Formula & Symmetry & Functional & Volume per atom [Å³ per atom] \\
\hline
RuCoCsF₆ & P1̄ & r2SCAN+U & 16.1 \\
Ag₂PtRhBa₈ & P2/m & r2SCAN & 46.9 \\
PdCoAs & P4/nmm & r2SCAN & 13.7 \\
IrGaInO₆ & P3̄1c & r2SCAN & 11.3 \\